Calculated properties

Co3TlInO8 (Cm)
functional: DFT-HSE06
net moment: 0.1 μB/atom

SrCaAuSi3 (Fmmm), neutral Ca-on-Sr antisite defect (CaSr), simulation box of 24 atoms
functional: DFT (LDA)
density of states within about 0.4 eV of the Fermi level: 0.247 states/eV per atom

Li2CoSnS4 (Pc), Na dopant on a Li site (NaLi) (site 2 of 2), 1/8 substitution
functional: DFT (LDA)
net spin moment of the cell: 12 μB
largest spin moment on one atom: 2.247 μB

ScZrFeSiGe (Cm)
functional: MACE-MPA-0 (machine-learned potential)
transverse speed of sound in a polycrystal: 3.455 km/s
elastic Debye temperature: 449.1 K

HfS3 (P21/m)
functional: r2SCAN+D3(BJ)
computed widest gap near the Fermi level: 1.447 eV
computed gap between filled and empty levels: 1.447 eV
experiment: optical gap = 2.8 eV (ZrSe3 type, optical absorption)

(100) SnTe3 surface (P4/nmm), 6.6 Å slab
functional: MACE-MPA-0 (machine-learned potential)
surface energy: 0.3 J/m2

(11-20) BaAgZn2 surface (R3m), 4.5 Å slab
functional: DFT-HSE06
computed band gap: 0.0 eV

Y3Cu9Al2 (C2/m), neutral Al-on-Cu antisite defect (AlCu) (10-fold site), relative to the pure elements, supercell of 28 atoms
functional: DFT-PBEsol
defect formation energy: -0.4 eV